Simulation summary

crystal  system  theory  remark  energy of the saddle point relative to the starting site, without zero-point energy [eV]
inward diffusion of F at the Rh(100) surface  the most weakly bound atom of an adsorbed layer of 10.4 F atoms/nm² (6 per cell), with the others left on the surface, from its most stable site up to 2.15 Å deep to that 2.15 to 4.3 Å deep  rev-vdW-DF2  not checked against measurements; metastable, as a structure with another adatom moved lies lower; the saddle leads to a state with a displaced host atom; the saddle leads to a state with another adatom moved; not the effective barrier, as the route passes a lower minimum that would trap the atom  2.64
inward diffusion of O at the Mo/Si-terminated tetragonal MoSi2(110) surface  the most weakly bound atom of an adsorbed layer of 9.3 O atoms/nm² (5 per cell), with the others left on the surface, from its most stable site up to 2.15 Å deep to that 2.15 to 4.3 Å deep  BEEF-vdW on rescaled rev-vdW-DF2 geometries  not checked against measurements; metastable, as a structure with a displaced host atom lies lower; the saddle leads to a state with a displaced host atom; not the effective barrier, as the route passes a lower minimum that would trap the atom  2.74